Computed values

Q: What does HSE06 on r2SCAN+rVV10 geometries give for wz-ZnO with a cation-site Cd concentration of 25% ((0001) film at -3% biaxial strain, one quasi-random Zn36Cd12O48 cell, uniform polarization reversal through the layered hexagonal structure) (remark: not checked against measurements)?
A: The polarization reversal barrier is 355.8 meV per formula unit.